When InBiF4 in P21 is calculated with DFT-PBE, the mean interatomic distance between indium and its 6 nearest neighbouring atoms is 2.834 Å. We ran DFT-PBE on Al1 In1 N8 Sc6 in No. 6 and found that its mean interatomic distance between indium and its 6 nearest neighbouring atoms is 2.301 Å and its mean interatomic distance between aluminum and its 6 nearest neighbouring atoms is 2.180 Å. When In1 O9 Sc5 in No. 8 is calculated with DFT-PBEsol, the mean interatomic distance between indium and its 6 nearest neighbouring atoms is 2.189 Å and the mean interatomic distance between scandium and its 6 nearest neighbouring atoms is 2.147 Å. When Sn2InSbSe5 in Cm is calculated with DFT-PBEsol, the mean interatomic distance between indium and its 6 nearest neighbouring atoms is 2.823 Å. When Sc3InGa2N6 in C2/m is calculated with DFT-PBEsol, the mean interatomic distance between indium and its 6 nearest neighbouring atoms is 2.265 Å and the mean interatomic distance between gallium and its 6 nearest neighbouring atoms is 2.178 Å. We ran DFT-PBE on Al1 In1 N6 Sc4 in No. 12 and found that its mean interatomic distance between indium and its 6 nearest neighbouring atoms is 2.288 Å and its mean interatomic distance between aluminum and its 6 nearest neighbouring atoms is 2.164 Å. When thortveitite-type In2Si2O7 is calculated with DFT (LDA), the mean interatomic distance between indium and its 6 nearest neighbouring atoms is 2.154 Å. We ran DFT-r2SCAN on Cu2 Ga1 In1 O16 W4 in No. 5 and found that its mean interatomic distance between indium and its 6 nearest neighbouring atoms is 2.138 Å and its mean interatomic distance between gallium and its 6 nearest neighbouring atoms is 2.014 Å.